| Compound | Symmetry | System | Theory | Remark | Highest Γ-point phonon frequency [cm⁻¹] |
|---|---|---|---|---|---|
| monoclinic Cd₂ZnSe₃ | Cc, no. 9 | - | DFT-HSE06 | without LO-TO splitting | 204 |
| tetragonal CdSb₂ | I4₁22, no. 98 | under biaxial strain of +1.5% in the (110) plane, other dimensions fixed | DFT-PBEsol | without LO-TO splitting | 168 |